First-principles data

| Formula | System | Theory | Electron work function [eV] |
|---|---|---|---|
| lacunar spinel GaSe8Ta4 | (001) surface plane, film 5.2 angstroms in thickness | GGA-PBEsol | 4.68 |